crystal  method  remark  result
P4/nmm Bi2OS2(001) on a P6_3/mmc Al5C3N(0001) substrate  r2SCAN+rVV10 with HSE06 band edges  -  valence band discontinuity ΔEv (positive if higher in the film) -0.52 eV; conduction band discontinuity ΔEc (positive if higher in the film) -2.16 eV
I-42d zinc tin arsenide (100) on a F-43m aluminum arsenide (100) substrate, lattice match 2  r2SCAN+rVV10  not checked against measurements  valence band discontinuity ΔEv (positive if higher in the film) 0.62 eV; conduction band discontinuity ΔEc (positive if higher in the film) -0.78 eV
R-3m RbErO2(0001) on a 6H silicon carbide (0001)B substrate  r2SCAN+rVV10 with HSE06 band edges  4f levels left out  valence band discontinuity ΔEv (positive if higher in the film) 0.44 eV; conduction band discontinuity ΔEc (positive if higher in the film) 2.61 eV
I-42d magnesium germanium phosphide (101) on an I-42d silver gallium selenide (101) substrate, lattice match 3  r2SCAN+rVV10 with dielectric-dependent hybrid r2SCAN band edges  this method missed its lab check  valence band discontinuity ΔEv (positive if higher in the film) -0.09 eV
Pnma Cd2GeAs4(001) on a P2_1/c lanthanum oxyorthosilicate (100) substrate  r2SCAN+rVV10 with HSE06 band edges  -  valence band discontinuity ΔEv (positive if higher in the film) 2.48 eV; conduction band discontinuity ΔEc (positive if higher in the film) -3.03 eV
Cmcm CaPtO3(001) on a R-3m RbTmO2(0001) substrate  r2SCAN+rVV10 with HSE06 band edges  4f levels left out  valence band discontinuity ΔEv (positive if higher in the film) -0.08 eV; conduction band discontinuity ΔEc (positive if higher in the film) -2.10 eV
Imma NiFe2O4(100) [spinel (110)] on I4mm Pb2ZrTiO6(100) [perovskite (110)]  r2SCAN+rVV10 with HSE06 band edges  -  valence band discontinuity ΔEv (positive if higher in the film) 0.53 eV; conduction band discontinuity ΔEc (positive if higher in the film) -0.07 eV
R-3m MgB9N(10-11) on I4/mmm Bi2O2Se(112)  r2SCAN+rVV10 with HSE06 band edges  -  valence band discontinuity ΔEv (positive if higher in the film) 0.18 eV; conduction band discontinuity ΔEc (positive if higher in the film) 1.68 eV